Calculated properties

At the r2SCAN-D4//ωB97X-D3(BJ) level, the gas-phase reaction SiCl3(CH2CH2CH3) + Si(O)(OSiH3)3 → SiCl3(CH2CH2CH2) + Si(OH)(OSiH3)3 (second reactant: a molecular model of a non-bridging oxygen, which is an Si-O radical; surface modeled: silica) (remark: not checked against measurements) shows an activation enthalpy at 298 K (from separated reactants, doublet path) of -38.6 kJ/mol.

At the PW6B95-D3(BJ)//ωB97X-D3(BJ) level, the gas-phase abstraction reaction of HfF4 with CH3 to give HfF3 and CH3F (remark: the same calculation in ωB97M-V missed its lab check on activation energies; strong spin-orbit coupling is left out) shows an activation enthalpy at 298 K (from separated reactants, doublet path) of 191.5 kJ/mol.

At the ωB97M-V//ωB97X-D3(BJ) level, the gas-phase reaction Ru(C2H5)Cp(CO) + Si(OH)3(Si(OH)3) → Ru(Si(OH)3)2(C2H5)Cp(CO) (second reactant: a molecular model of an oxygen vacancy, which is an Si-Si bond; surface modeled: silica) (remark: not checked against measurements) shows an activation enthalpy at 298 K (from separated reactants, singlet path) of 64.1 kJ/mol.

At the PW6B95-D3(BJ)//ωB97X-D3(BJ) level, the gas-phase reaction Ru(chd)(CO)2 + Si(OH)(CH3)(OSiH3)2 → RuH(OSi(CH3)(OSiH3)2)(chd)(CO)2 (second reactant: a molecular model of a silanol beside a methyl; surface modeled: a low-k organosilicate; chd: 1,3-cyclohexadiene) (remark: not checked against measurements; part of the path wasn't followed, so the barrier may be higher) shows an activation enthalpy at 298 K (from separated reactants, singlet path) of 67.9 kJ/mol.

At the CCSD(T)//PBE0-D3(BJ) level, the gas-phase reaction Al(C2H5)2(EtCp) → Al(C2H5)2(CH3) + cyclo[C(CH2)CHCHCHCH] (remark: the same calculation in ωB97M-V missed its lab check on main-group barriers; a bond opens before this saddle, over an unknown barrier) shows an activation enthalpy at 298 K (one step) of 193.2 kJ/mol.

According to r2SCAN-D4//ωB97X-D3(BJ), the gas-phase abstraction Ir(MeCp)(chd) + CH3 → Ir(cyclo[CH2CHCHCHCHCH])(MeCp) + CH4 (chd: 1,3-cyclohexadiene) (remark: the same calculation in ωB97M-V missed its lab check on activation energies) has an activation enthalpy at 298 K (from separated reactants, doublet path) of 19.2 kJ/mol.

At the r2SCAN-D4//ωB97X-D3(BJ) level, the gas-phase silylation Ir(MeCp)(chd) + SiH4 → Ir(SiH3)(chd) + MeCpH (MeCpH: 1-methylcyclopentadiene, chd: 1,3-cyclohexadiene) (remark: not checked against measurements; the saddle lies below the separated products; part of the path wasn't followed, so the barrier may be higher) shows an activation enthalpy at 298 K (from separated reactants, singlet path) of 84.4 kJ/mol.

At the PBE0-D3(BJ) level, the gas-phase reaction MoCl4(PMe3)2 + H2 → MoHCl3(PMe3)2 + HCl (remark: not checked against measurements; oxidative addition wasn't searched) shows an activation enthalpy at 298 K (one step, from separated reactants) of 104.1 kJ/mol and an activation entropy at 298 K and 1 bar (one step, from separated reactants) of -121 J/(mol K).

At the CCSD(T)//PBE0-D3(BJ) level, the gas-phase reaction GaCl2(NHMe) → GaHCl2 + HN=CH2 (remark: not checked against measurements) shows an activation enthalpy at 298 K (one step) of 184.8 kJ/mol.

According to CCSD(T)//PBE0-D3(BJ), the gas-phase reaction GaH2(NHMe) → GaH + MeNH2 (remark: not checked against measurements) has an activation enthalpy at 298 K (one step) of 251.6 kJ/mol.

At the ωB97M-V//PBE0-D3(BJ) level, the gas-phase reaction Mo(NtBu)2(OiPr)2 → Mo(NtBu)2(OH)(OiPr) + propene (remark: not checked against measurements) shows an activation enthalpy at 298 K (one step) of 243.8 kJ/mol, a Gibbs energy of activation at 298 K and 1 bar (one step) of 241 kJ/mol, a Gibbs energy of activation at 500 K and 1 bar (one step) of 239 kJ/mol and a Gibbs energy of activation at 700 K and 1 bar (one step) of 236 kJ/mol.

According to r2SCAN-D4//ωB97X-D3(BJ), the gas-phase oxygen transfer WOCl4 + CO → WCl4 + CO2 (remark: the same calculation in ωB97M-V missed its lab check on activation energies; a far lower saddle may exist; strong spin-orbit coupling is left out) has an activation enthalpy at 298 K (from separated reactants, triplet path) of 312.1 kJ/mol.

According to ωB97M(2)//PBE0-D3(BJ), the gas-phase reaction SiH(NMe2)3 → SiH2(NMe2)2 + MeN=CH2 (remark: not checked against measurements) has an activation enthalpy at 298 K (one step) of 313.4 kJ/mol.

At the PBE0-D3(BJ) level, the gas-phase reaction SbH2(nPr) → SbH3 + propene (remark: not checked against measurements) shows an activation enthalpy at 298 K (one step) of 231.6 kJ/mol and an activation entropy at 298 K and 1 bar (one step) of 3 J/(mol K).

At the r2SCAN-D4//PBE0-D3(BJ) level, the gas-phase reaction SiH3(NMe2) + HF → SiH3F + HNMe2 (remark: not checked against measurements; the barrier from the reactants' complex may be much higher) shows an activation enthalpy at 298 K (one step, from separated reactants) of -7.4 kJ/mol.

According to ωB97M-V//PBE0-D3(BJ), the gas-phase reaction GeCl3(OiPr) → GeCl3(OH) + propene (remark: not checked against measurements) has an activation enthalpy at 298 K (one step) of 223.3 kJ/mol, a Gibbs energy of activation at 298 K and 1 bar (one step) of 221 kJ/mol, a Gibbs energy of activation at 500 K and 1 bar (one step) of 219 kJ/mol and a Gibbs energy of activation at 700 K and 1 bar (one step) of 217 kJ/mol.

At the r2SCAN-D4//ωB97X-D3(BJ) level, the gas-phase ligand exchange GeCl4 + BH3 → GeHCl3 + BH2Cl (remark: not checked against measurements) shows an activation enthalpy at 298 K (from separated reactants, singlet path) of 27.1 kJ/mol.

At the PBE0-D3(BJ)//ωB97X-D3(BJ) level, the gas-phase reaction Mo(CO)5 + SiH3OH → MoH(OSiH3)(CO)5 (second reactant: a molecular model of a lone silanol, in its smallest model; surface modeled: silica) (remark: not checked against measurements) shows an activation enthalpy at 298 K (from separated reactants, singlet path) of 86.9 kJ/mol.

At the CCSD(T)//PBE0-D3(BJ) level, the gas-phase reaction AlMe2(OiPr) + NH3 → AlMe2(NH2) + iPrOH (remark: not checked against measurements; the saddle lies below the separated products; the reactants first form a complex; the barrier from the reactants' complex may be much higher) shows an activation enthalpy at 298 K (one step, from separated reactants) of -24.5 kJ/mol.

At the PW6B95-D3(BJ)//ωB97X-D3(BJ) level, the gas-phase reaction Al(CH3)3 + Si(OH)(NH2)3 → Al(OSi(NH2)3)(CH3)2 + CH4 (second reactant: a molecular model of a silanol on nitride; surface modeled: silicon nitride) (remark: not checked against measurements) shows an activation enthalpy at 298 K (from separated reactants, singlet path) of -33.2 kJ/mol.

According to PW6B95-D3(BJ)//ωB97X-D3(BJ), the oxidative-addition channel of the gas-phase Ir(acac)(CO) + NH3 reaction leading to IrH(acac)(NH2)(CO) (acac: acetylacetonate) (remark: the same calculation in ωB97M-V missed its lab check on activation energies) has an activation enthalpy at 298 K (from separated reactants, singlet path) of -60.3 kJ/mol.

According to r2SCAN-D4//PBE0-D3(BJ), the gas-phase reaction TaEtCl4 → TaHCl4 + C2H4 (remark: not checked against measurements; the saddle lies below the separated products) has an activation enthalpy at 298 K (one step) of 108.0 kJ/mol.

At the ωB97M-V//ωB97X-D3(BJ) level, the gas-phase reaction Mo(MeCp)(CO)(NO) + Si(NH2)4 → MoH(NHSi(NH2)3)(MeCp)(CO)(NO) (second reactant: a molecular model of an amino group; surface modeled: silicon nitride) (remark: not checked against measurements) shows an activation enthalpy at 298 K (from separated reactants, singlet path) of -1.4 kJ/mol.

At the PW6B95-D3(BJ)//ωB97X-D3(BJ) level, the gas-phase abstraction reaction of AlH(CH3)2 with OH to give AlH(CH2)(CH3) and H2O (remark: the same calculation in ωB97M-V missed its lab check on activation energies; the saddle lies below the separated products) shows an activation enthalpy at 298 K (from separated reactants, doublet path) of -104.6 kJ/mol.

At the r2SCAN-D4//ωB97X-D3(BJ) level, the gas-phase silylation RhH(CO)4 + Si2H6 → Rh(SiH3)(CO)4 + SiH4 (remark: not checked against measurements) shows an activation enthalpy at 298 K (from separated reactants, singlet path) of 172.0 kJ/mol.

According to CCSD(T)//PBE0-D3(BJ), the gas-phase reaction AlH2(dmap) → AlH(CH3N(CH3)CH2CH(CH2)O) + H2 (dmap: 1-dimethylamino-2-propoxide) (remark: the same calculation in ωB97M-V missed its lab check on main-group barriers) has an activation enthalpy at 298 K (one step) of 260.4 kJ/mol.

At the CCSD(T)//ωB97X-D3(BJ) level, the gas-phase reaction HCl + Si(NH2)3 → H + SiCl(NH2)3 (second reactant: a molecular model of a K centre, which is a threefold Si with an unpaired electron; surface modeled: silicon nitride) (remark: not checked against measurements) shows an activation enthalpy at 298 K (from separated reactants, doublet path) of 38.0 kJ/mol.

According to r2SCAN-D4//PBE0-D3(BJ), the gas-phase reaction PH2(tBu) + NH3 → PH(tBu)(NH2) + H2 (remark: not checked against measurements; the barrier from the reactants' complex may be much higher) has an activation enthalpy at 298 K (one step, from separated reactants) of 230.9 kJ/mol.

According to ωB97M-V//PBE0-D3(BJ), the gas-phase reaction TiCp(OtBu)3 → TiCp(OH)(OtBu)2 + Me2C=CH2 (remark: not checked against measurements) has an activation enthalpy at 298 K (one step) of 227.9 kJ/mol, a Gibbs energy of activation at 298 K and 1 bar (one step) of 226 kJ/mol, a Gibbs energy of activation at 500 K and 1 bar (one step) of 224 kJ/mol and a Gibbs energy of activation at 700 K and 1 bar (one step) of 221 kJ/mol.

At the CCSD(T)//PBE0-D3(BJ) level, the gas-phase reaction TiH(OiPr)3 → Ti(OiPr)2 + iPrOH (remark: not checked against measurements; the saddle lies below the separated products; the products need a change of spin) shows an activation enthalpy at 298 K (one step) of 235.1 kJ/mol.

At the ωB97M-V//ωB97X-D3(BJ) level, the gas-phase ligand exchange Nb(CH3)3Cl2 + Si2H6 → NbH(CH3)2Cl2 + CH3SiH2SiH3 (remark: not checked against measurements) shows an activation enthalpy at 298 K (from separated reactants, singlet path) of 109.3 kJ/mol.

According to ωB97M(2)//ωB97M-V, the gas-phase reaction TaEt5 → TaHEt4 + C2H4 (remark: not checked against measurements; the saddle lies below the separated products) has an activation enthalpy at 298 K (one step) of 97.2 kJ/mol.